## nitrogen trifluoride (NF3) (R3c, rhombohedral)
BSE on r²SCAN results
fluorine K-edge XANES linear dichroic signal: 3.00 Mb
BSE core-exciton binding energy of the first F K-edge peak: 8.7 eV

## rhombohedral yttrium oxyfluoride (R-3m, rhombohedral)
BSE on r²SCAN results
fluorine K-edge XANES linear dichroic signal: 0.97 Mb
BSE core-exciton binding energy of the first F K-edge peak: 0.8 eV